At the r2SCAN+U+rVV10 level, Rb2MoIBr5 (I4mm, No. 107) shows a Mo spin moment magnitude (with SOC) of 1.59 μB. At the r2SCAN+U level, Ca3AcTi4O12 (Pm, No. 6) shows a Ti spin moment magnitude (with SOC) of 0.19 μB and a net spin magnetic moment including spin–orbit interaction of 1.00 μB per formula unit. According to r²SCAN, Nb3WFe8 (P3m1, No. 156) has a W spin moment magnitude (with SOC) of 0.25 μB and a net spin magnetic moment including spin–orbit interaction of 18.71 μB per formula unit. According to r2SCAN+rVV10, Li2NpSnCl8 (P-1, No. 2) has a Np spin moment magnitude (with SOC) of 2.71 μB and a net spin magnetic moment including spin–orbit interaction of 2.87 μB per formula unit. At the r²SCAN level, Ba4CuIr2O9 (P1, No. 1) shows a Cu spin moment magnitude (with SOC) of 0.59 μB. According to r2SCAN+rVV10, K3Pu3SnSe8 (R-3m) has a Pu spin moment magnitude (with SOC) of 4.52 μB and a net spin magnetic moment including spin–orbit interaction of 14.00 μB per formula unit. At the r²SCAN level, NaEuW2O8 (I-4, No. 82) shows a Eu spin moment magnitude (with SOC) of 5.95 μB and a net spin magnetic moment including spin–orbit interaction of 5.98 μB per formula unit. At the r2SCAN+U level, α-Na2NpO4 shows a Np spin moment magnitude (with SOC) of 0.85 μB. At the r²SCAN level, cubic Laves phase EuPt2 shows a Eu spin moment magnitude (with SOC) of 6.75 μB and a net spin magnetic moment including spin–orbit interaction of 6.89 μB per formula unit. At the r2SCAN+U level, KNaPu2Br8 (P2/m, No. 10) shows a Pu spin moment magnitude (with SOC) of 4.63 μB. At the r²SCAN level, Hf2Ti4In2N (I4/mmm, No. 139) shows a Ti spin moment magnitude (with SOC) of 0.59 μB. At the r2SCAN+rVV10 level, K2ThNpTe4 (P2/m, No. 10) shows a Np spin moment magnitude (with SOC) of 3.74 μB.